First-principles data

Al4CaPo8Sr [P422, tetragonal]
functional: PET-MAD-S 1.6 (machine-learned potential)
transverse elastic wave velocity in the polycrystal: 1.413 km/s
θ_D from the mean sound velocity: 142.8 K

C2Cr2V [Cmc2_1, orthorhombic]
functional: PET-OMat-S (machine-learned potential)
transverse elastic wave velocity in the polycrystal: 4.654 km/s
θ_D from the mean sound velocity: 736.6 K

Ag5NiPt2 [Cmmm, orthorhombic]
functional: SevenNet-l3i5 (machine-learned potential)
transverse elastic wave velocity in the polycrystal: 1.570 km/s
θ_D from the mean sound velocity: 207.5 K

Ca4Co4GeN2Si [C2/m, monoclinic]
functional: MACE-MPA-0 (machine-learned potential)
transverse elastic wave velocity in the polycrystal: 2.691 km/s
θ_D from the mean sound velocity: 351.8 K

Fe3Ga2Ge3Si [Cmcm, orthorhombic]
functional: SevenNet-0 (machine-learned potential)
transverse elastic wave velocity in the polycrystal: 1.876 km/s
θ_D from the mean sound velocity: 262.9 K

Ge4IrNi4PdSi2 [I4mm, tetragonal]
functional: r2SCAN
transverse elastic wave velocity in the polycrystal: 2.462 km/s
θ_D from the mean sound velocity: 343.6 K

GaSc2Se6Y3 [Cm, monoclinic]
functional: r2SCAN
transverse elastic wave velocity in the polycrystal: 2.764 km/s
θ_D from the mean sound velocity: 320.6 K

Co5Cu [P-6m2, hexagonal]
functional: PBEsol
transverse elastic wave velocity in the polycrystal: 3.252 km/s
θ_D from the mean sound velocity: 494.0 K

Ir5Ni2Pt3 [Cm, monoclinic]
functional: SevenNet-l3i5 (machine-learned potential)
transverse elastic wave velocity in the polycrystal: 2.151 km/s
θ_D from the mean sound velocity: 295.7 K

CdIn3P3Se3Zn2 [Cm, monoclinic]
functional: PET-MAD-S 1.6 (machine-learned potential)
transverse elastic wave velocity in the polycrystal: 2.293 km/s
θ_D from the mean sound velocity: 260.1 K

Ir4SnPb3 [Imm2]
functional: MACE-MPA-0 (machine-learned potential)
transverse elastic wave velocity in the polycrystal: 1.871 km/s
θ_D from the mean sound velocity: 225.8 K

CuPtRu2Zn [C2/c, monoclinic]
functional: PET-OMAD-S (machine-learned potential)
transverse elastic wave velocity in the polycrystal: 2.566 km/s
θ_D from the mean sound velocity: 361.0 K

Zr4Si5Ge3 [Cm]
functional: r2SCAN
transverse elastic wave velocity in the polycrystal: 4.009 km/s
θ_D from the mean sound velocity: 509.4 K

AlInS2 [Pmn2_1, orthorhombic]
functional: PBEsol
transverse elastic wave velocity in the polycrystal: 2.374 km/s
θ_D from the mean sound velocity: 280.6 K

LiCuZnHfS4 [P222]
functional: r2SCAN
transverse elastic wave velocity in the polycrystal: 2.095 km/s
θ_D from the mean sound velocity: 256.5 K

CHf4NZr4 [C2/m, monoclinic]
functional: PET-OMAD-S (machine-learned potential)
transverse elastic wave velocity in the polycrystal: 2.245 km/s
θ_D from the mean sound velocity: 283.1 K

Ca4Ir4La3YZn4 [C2, monoclinic]
functional: SevenNet-l3i5 (machine-learned potential)
transverse elastic wave velocity in the polycrystal: 1.656 km/s
θ_D from the mean sound velocity: 190.5 K

CrFrK2O4 [I-42m, tetragonal]
functional: PBEsol
transverse elastic wave velocity in the polycrystal: 1.566 km/s
θ_D from the mean sound velocity: 194.0 K

ClHg8I3N4 [P-3m1, trigonal]
functional: PBEsol
transverse elastic wave velocity in the polycrystal: 1.254 km/s
θ_D from the mean sound velocity: 140.3 K

Cr3Ga2Mn [Amm2, orthorhombic]
functional: MACE-MPA-0 (machine-learned potential)
transverse elastic wave velocity in the polycrystal: 3.551 km/s
θ_D from the mean sound velocity: 497.7 K

CuIn6NiPd4 [I4/mmm, tetragonal]
functional: MACE-MPA-0 (machine-learned potential)
transverse elastic wave velocity in the polycrystal: 1.522 km/s
θ_D from the mean sound velocity: 198.0 K

NbTa4V2 [P2_1/m, monoclinic]
functional: PET-OMat-S (machine-learned potential)
transverse elastic wave velocity in the polycrystal: 1.443 km/s
θ_D from the mean sound velocity: 189.9 K

Fe6N2NiPt [Fm-3m, cubic]
functional: PET-OMat-S (machine-learned potential)
transverse elastic wave velocity in the polycrystal: 2.451 km/s
θ_D from the mean sound velocity: 366.8 K

CdTe3Zn2 [Cmc2_1, orthorhombic]
functional: PBEsol
transverse elastic wave velocity in the polycrystal: 1.841 km/s
θ_D from the mean sound velocity: 197.9 K

Ni12ZnGe3 [Im-3m]
functional: MACE-MPA-0 (machine-learned potential)
transverse elastic wave velocity in the polycrystal: 2.920 km/s
θ_D from the mean sound velocity: 432.2 K

In9GaSnPb [Pmm2]
functional: PET-OMAD-S (machine-learned potential)
remark: doubtful: it relaxed to a cell whose proportions differ from the given one's by over 8%
transverse elastic wave velocity in the polycrystal: 0.815 km/s
θ_D from the mean sound velocity: 93.79 K

Au3SnTa12 [Fm-3, cubic]
functional: PET-MAD-S 1.6 (machine-learned potential)
transverse elastic wave velocity in the polycrystal: 1.885 km/s
θ_D from the mean sound velocity: 241.4 K

Au2HfHgLi2 [Cm, monoclinic]
functional: r2SCAN
transverse elastic wave velocity in the polycrystal: 1.344 km/s
θ_D from the mean sound velocity: 171.9 K

In6Mn3Zr [Pm, monoclinic]
functional: PET-OMat-S (machine-learned potential)
transverse elastic wave velocity in the polycrystal: 1.862 km/s
θ_D from the mean sound velocity: 226.6 K

As2Ba3Cu2O2Sr [Pm, monoclinic]
functional: MACE-MPA-0 (machine-learned potential)
transverse elastic wave velocity in the polycrystal: 2.220 km/s
θ_D from the mean sound velocity: 255.1 K

AlIn2PdRh2Zr3 [Amm2, orthorhombic]
functional: SevenNet-l3i5 (machine-learned potential)
transverse elastic wave velocity in the polycrystal: 1.480 km/s
θ_D from the mean sound velocity: 186.6 K

CdHgZn2TeSe3 [Pm]
functional: Stillinger-Weber (force field)
transverse elastic wave velocity in the polycrystal: 2.033 km/s
θ_D from the mean sound velocity: 227.0 K